1. lanthanum aluminum sulfide LaAlS$_{2}$ [Pmn2$_{1}$]: DFT-HSE06 energy of formation -1.62 eV per atom